gas-phase ion-pair dissociation e⁻ + ZrCl2 → ZrCl⁺ + Cl⁻ + e⁻ | B2GP-PLYP-D3(BJ)//ωB97X-D3(BJ) (remark: not checked against measurements) | thermodynamic threshold energy at 0 K: 8.40 eV
gas-phase dissociative ionization e⁻ + Te(OH)(OMe) → Te(OH) + OCH3⁺ (rearranged) + 2 e⁻ | ωB97M-V//ωB97X-D3(BJ) (remark: not checked against measurements) | thermodynamic threshold energy at 0 K: 9.46 eV
gas-phase dissociative electron attachment e⁻ + TaMeCl4 → TaCl4⁻ + CH3 | PBE0-D3(BJ)//ωB97X-D3(BJ) (remark: not checked against measurements; a ground state's spin is unsure) | thermodynamic threshold energy at 0 K: 0.53 eV
gas-phase dissociative electron attachment e⁻ + Et2S2 → CH3CH2SS + C2H5⁻, parent molecule: diethyl disulfide | r2SCAN-D4//ωB97X-D3(BJ) (remark: not checked against measurements) | thermodynamic threshold energy at 0 K: 2.58 eV
gas-phase ion-pair dissociation e⁻ + SiHFClBr → SiFClBr⁺ + H⁻ + e⁻ | ωB97M-V//ωB97X-D3(BJ) (remark: not checked against measurements) | thermodynamic threshold energy at 0 K: 11.14 eV
loss of O⁻ from BO2 on gas-phase electron attachment to leave neutral BO | PBE0-D3(BJ)//ωB97X-D3(BJ) (remark: not checked against measurements) | thermodynamic threshold energy at 0 K: 4.30 eV
reaction IrO2Br2(g) + e⁻ → IrOBr2⁻(g) + O(g) | PBE0-D3(BJ)//ωB97X-D3(BJ) (remark: not checked against measurements) | thermodynamic threshold energy at 0 K: 0.41 eV
fragmentation of gaseous MoF5(OH) into MoF5 and OH⁻ upon electron capture | r2SCAN-D4//ωB97X-D3(BJ) (remark: not checked against measurements) | thermodynamic threshold energy at 0 K: 1.55 eV
gas-phase ion-pair formation e⁻ + InMe2(OSiMe3) → InMe(OSiMe3)⁺ + CH3⁻ + e⁻ | r2SCAN-D4//ωB97X-D3(BJ) (remark: not checked against measurements) | thermodynamic threshold energy at 0 K: 8.93 eV
the gas-phase ion-pair formation e⁻ + NiClBr → NiCl⁺ + Br⁻ + e⁻ | r2SCAN-D4//ωB97X-D3(BJ) (remark: not checked against measurements) | thermodynamic threshold energy at 0 K: 9.26 eV
gas-phase dissociative electron attachment e⁻ + SiCl(OMe) → SiCl + OCH3⁻ | ωB97M-V//ωB97X-D3(BJ) (remark: not checked against measurements) | thermodynamic threshold energy at 0 K: 3.36 eV
gas-phase dissociative ionization e⁻ + Cu(acac)(OH2) → Cu(acac) + H2O⁺ + 2 e⁻, acac: acetylacetonato | ωB97M-V//ωB97X-D3(BJ) (remark: not checked against measurements) | thermodynamic threshold energy at 0 K: 13.15 eV
gas-phase ion-pair dissociation e⁻ + RhCl2 → RhCl⁺ + Cl⁻ + e⁻ | PBE0-D3(BJ)//ωB97X-D3(BJ) (remark: not checked against measurements) | thermodynamic threshold energy at 0 K: 8.61 eV
the gas-phase dissociative electron attachment e⁻ + InMe2(NMe2) → InMe(NMe2) + CH3⁻ | ωB97M-V//ωB97X-D3(BJ) (remark: not checked against measurements) | thermodynamic threshold energy at 0 K: 2.73 eV
the gas-phase dissociative electron attachment e⁻ + SiCl2BrI → SiClBrI + Cl⁻ | PBE0-D3(BJ)//ωB97X-D3(BJ) (remark: not checked against measurements) | thermodynamic threshold energy at 0 K: 0.84 eV
the gas-phase ion-pair formation e⁻ + Hf(NEt2) → Hf⁺ + NEt2⁻ + e⁻ | r2SCAN-D4//ωB97X-D3(BJ) (remark: not checked against measurements; an atom's spin-orbit lowering may be too small) | thermodynamic threshold energy at 0 K: 9.75 eV
gas-phase dissociative ionization e⁻ + Hf(CH2Ph)Cl3 → HfCl3⁺ + CH2Ph + 2 e⁻ | ωB97M-V//ωB97X-D3(BJ) (remark: not checked against measurements) | thermodynamic threshold energy at 0 K: 10.83 eV
gas-phase EI fragmentation RuF3(OH) + e⁻ → [RuF2(OH)]⁺ + F + 2e⁻ | B2GP-PLYP-D3(BJ)//ωB97X-D3(BJ) (remark: not checked against measurements; a ground state's spin is unsure) | thermodynamic threshold energy at 0 K: 13.10 eV
gas-phase dissociative electron attachment e⁻ + Si(NH2)(NMe2) → Si(NMe2) + NH2⁻ | B2GP-PLYP-D3(BJ)//ωB97X-D3(BJ) (remark: not checked against measurements) | thermodynamic threshold energy at 0 K: 3.50 eV
gas-phase dissociative electron attachment e⁻ + GeH3(NHtBu) → GeH3 + NHtBu⁻ | ωB97M-V//ωB97X-D3(BJ) (remark: not checked against measurements) | thermodynamic threshold energy at 0 K: 2.55 eV
the gas-phase dissociative ionization e⁻ + EtCp → C7H8 (SMILES CCC1=CC=C[C]1) + H⁺ + 2 e⁻, parent molecule: ethylcyclopentadienyl radical | ωB97M-V//ωB97X-D3(BJ) (remark: not checked against measurements) | thermodynamic threshold energy at 0 K: 18.36 eV
process Mn(OAc)2(g) + e⁻ → Mn(OAc)(g) + OAc⁺(g, rearranged) + 2e⁻ | r2SCAN-D4//ωB97X-D3(BJ) (remark: not checked against measurements) | thermodynamic threshold energy at 0 K: 12.46 eV
gas-phase EI fragmentation GaHCl + e⁻ → [GaCl]⁺ + H + 2e⁻ | ωB97M-V//ωB97X-D3(BJ) (remark: not checked against measurements) | thermodynamic threshold energy at 0 K: 10.84 eV
gas-phase dissociative electron attachment e⁻ + MoCpCl(CO) → MoCl(CO) + Cp⁻ | ωB97M-V//ωB97X-D3(BJ) (remark: not checked against measurements) | thermodynamic threshold energy at 0 K: 1.98 eV
gas-phase ion-pair dissociation e⁻ + WCl2Br3 → WCl2Br2⁺ + Br⁻ + e⁻ | ωB97M-V//ωB97X-D3(BJ) (remark: not checked against measurements) | thermodynamic threshold energy at 0 K: 6.74 eV
the gas-phase dissociative ionization e⁻ + W(C2H4)(CO)5 → W(CO)5 + C2H4⁺ + 2 e⁻ | PBE0-D3(BJ)//ωB97X-D3(BJ) (remark: not checked against measurements) | thermodynamic threshold energy at 0 K: 11.67 eV
gas-phase dissociative electron attachment e⁻ + Si(NMe2)(OH) → Si(OH)⁻ + NMe2 | ωB97M-V//ωB97X-D3(BJ) (remark: not checked against measurements) | thermodynamic threshold energy at 0 K: 3.73 eV
loss of H⁻ from SiH3(OH) on gas-phase electron attachment to leave neutral SiH2(OH) | PBE0-D3(BJ)//ωB97X-D3(BJ) (remark: not checked against measurements) | thermodynamic threshold energy at 0 K: 3.14 eV
the gas-phase dissociative electron attachment e⁻ + SF5 → SF4 + F⁻ | CCSD(T)//ωB97X-D3(BJ) (remark: not checked against measurements) | thermodynamic threshold energy at 0 K: -1.73 eV
gas-phase dissociative ionization e⁻ + AsH(vinyl) → As(vinyl) + H⁺ + 2 e⁻ | ωB97M-V//ωB97X-D3(BJ) (remark: not checked against measurements) | thermodynamic threshold energy at 0 K: 16.37 eV
the gas-phase ion-pair formation e⁻ + CH2FCH2F → CH2F⁺ + CH2F⁻ + e⁻, parent molecule: 1,2-difluoroethane | ωB97M-V//ωB97X-D3(BJ) (remark: not checked against measurements) | thermodynamic threshold energy at 0 K: 12.66 eV
the gas-phase dissociative ionization e⁻ + Si(GeH3)(OMe)3 → Si(OMe)3⁺ + GeH3 + 2 e⁻ | ωB97M-V//ωB97X-D3(BJ) (remark: not checked against measurements) | thermodynamic threshold energy at 0 K: 9.29 eV